Computed values

the gas-phase dissociative electron attachment e⁻ + GeEtCl3 → GeCl3 + C2H5⁻
functional: PBE0-D3(BJ)//ωB97X-D3(BJ)
remark: not checked against measurements
thermochemical onset at 0 K: 3.51 eV

non-resonant production of the Si⁺/Cl⁻ ion pair by electron impact on gaseous SiCl
functional: CCSD(T)//ωB97X-D3(BJ)
remark: not checked against measurements
thermochemical onset at 0 K: 8.91 eV

the gas-phase dissociative electron attachment e⁻ + SiF(NHMe) → Si(NHMe) + F⁻
functional: r²SCAN-D4//ωB97X-D3(BJ)
remark: not checked against measurements
thermochemical onset at 0 K: 2.91 eV

gas-phase dissociative electron attachment e⁻ + InMe(vinyl) → InMe⁻ + C2H3
functional: CCSD(T)//ωB97X-D3(BJ)
remark: not checked against measurements
thermochemical onset at 0 K: 1.24 eV

Ta⁺ + NH₂ + 2e⁻ product channel in the electron ionization of gas-phase Ta(NH₂)
functional: r²SCAN-D4//ωB97X-D3(BJ)
remark: not checked against measurements; an atom's spin-orbit lowering may be too small
thermochemical onset at 0 K: 11.37 eV

gas-phase dissociative electron attachment e⁻ + TaF4(OtBu) → TaF4 + OtBu⁻
functional: B2GP-PLYP-D3(BJ)//ωB97X-D3(BJ)
remark: not checked against measurements
thermochemical onset at 0 K: 3.18 eV

Ni⁻ formation via the gas-phase ion-pair process Ni(N₂) + e → Ni⁻ + N₂⁺ + e
functional: r²SCAN-D4//ωB97X-D3(BJ)
remark: not checked against measurements
thermochemical onset at 0 K: 15.47 eV

gas-phase dissociative electron attachment e⁻ + ZrCp(OH)2 → ZrCp(OH)⁻ + OH
functional: PBE0-D3(BJ)//ωB97X-D3(BJ)
remark: not checked against measurements; a ground state's spin is unsure
thermochemical onset at 0 K: 4.92 eV